Simulation summary

amorphous indium-gallium oxide (2:1 In:Ga), In atom (bonded to 5 O and 1 H; to 6 O without the defect; 2.14 Å from the defect) at an O vacancy holding one H (charge +1; as H on metal; the missing O was bonded to 4 In; nearest metals In at 2.0 Å, In at 2.3 Å, In at 2.4 Å, In at 2.5 Å and In at 3.3 Å) | r2SCAN (remark: not checked against measurements; a learned potential made the glass; includes a lasting rearrangement of the glass; without the cell's charged background, about 0.2 eV higher per unit of positive charge; with the core hole its sign may differ) | In 1s BE shift (initial state only) vs. mean In BE of the defect-free film 0.15 eV | initial-state chemical shift of the In 1s XPS binding energy from the same atom's defect-free value 0.19 eV